DFT results

According to r²SCAN, Sr2W2N5 (space group C2/m) has a formation energy per atom of -0.92 eV/atom.

At the HSE level, monoclinic Cu2ZnGeSeS3 (space group Cm) shows a formation energy per atom of -0.56 eV/atom.

According to r²SCAN, orthorhombic Pd2Al (space group Pnma) has a formation energy per atom of -0.83 eV/atom.

According to GGA-PBEsol, tetragonal TiCu (space group P4/nmm) has a formation energy per atom of 0.01 eV/atom.